According to r²SCAN, rhombohedral La2RuZn3 [No. 166] has an ε′(633 nm) of -3.3 and an optical dielectric constant (imaginary part, 633 nm) of 23.